{"compound": "cubic yttrium oxide", "system": "tin-on-yttrium substitution (SnY), charge -2, spin 1/2, on the Y site with 6 O at a mean 2.28 Å, about C3 symmetry, nucleus: Y with 6 O at 2.21 to 2.36 Å, 3.56 Å from the atom with the most spin, mean of 3 alike", "method": "DD-PBE0 on HSE06 geometries", "remark": "this charge is never the stable one; the isotropic part lacks core polarization", "⁸⁹Y isotropic hyperfine coupling constant [MHz]": -5.37, "⁸⁹Y dipolar hyperfine coupling constant T (A∥ = A_iso + 2T) [MHz]": -1.50}
{"compound": "zircon (ZrSiO4)", "system": "fluorine-yttrium pair (FO–YZr), charge +1, spin 1/2, about C1 symmetry, nucleus: Y with 7 O at 2.15 to 2.62 Å and 1 F at 2.34 Å, part of the defect, 2.62 Å from the atom with the most spin", "method": "r2SCAN on HSE06 geometries", "remark": "the isotropic part lacks core polarization", "⁸⁹Y isotropic hyperfine coupling constant [MHz]": 3.10, "⁸⁹Y dipolar hyperfine coupling constant T (A∥ = A_iso + 2T) [MHz]": -1.13}
{"compound": "α-Al2O3", "space_group": "R-3c", "system": "La on Al's site next to Y on Al's site, charge -1, spin 1/2, about C1 symmetry, nucleus: Y with 7 O at 2.08 to 3.04 Å, part of the defect and with the most spin", "method": "DD-PBE0 on HSE06 geometries", "remark": "hardly checked against measurements for such a metal; the orbital term is left out, and may be large; the isotropic part lacks core polarization", "⁸⁹Y isotropic hyperfine coupling constant [MHz]": -88.8, "⁸⁹Y dipolar hyperfine coupling constant T (A∥ = A_iso + 2T) [MHz]": -7.63}
{"compound": "α-quartz germanium dioxide", "space_group": "P3121, #152", "system": "yttrium-hydrogen pair (Y_Ge–H_i), charge +1, spin 1/2, about C1 symmetry, nucleus: Y with 7 O at 2.01 to 3.03 Å, part of the defect, 3.03 Å from the atom with the most spin", "method": "r2SCAN on HSE06 geometries", "remark": "a lower, rearranged state exists; the isotropic part lacks core polarization", "⁸⁹Y isotropic hyperfine coupling constant [MHz]": 0.73, "⁸⁹Y dipolar hyperfine coupling constant T (A∥ = A_iso + 2T) [MHz]": -0.04}
{"compound": "monoclinic zirconia", "space_group": "P21/c, #14", "system": "silicon-yttrium pair (SiZr–YZr), charge 0, spin 1/2, about C1 symmetry, nucleus: Y with 7 O at 2.14 to 2.39 Å, part of the defect, 4.01 Å from the atom with the most spin", "method": "r2SCAN on HSE06 geometries", "remark": "a lower, rearranged state exists; the isotropic part lacks core polarization", "⁸⁹Y isotropic hyperfine coupling constant [MHz]": 0.25, "⁸⁹Y dipolar hyperfine coupling constant T (A∥ = A_iso + 2T) [MHz]": -0.03}